First-principles data

## WMoNb2Se8, freestanding sheet
rev-vdW-DF2 results
remark: doubtful: the cells may differ in a second way, such as a distortion that only some of them made, so their differences needn't come from the stated change
alloy formation energy referenced to the corresponding NbWSe4 and NbMoSe4 sheets: -2.028 meV/atom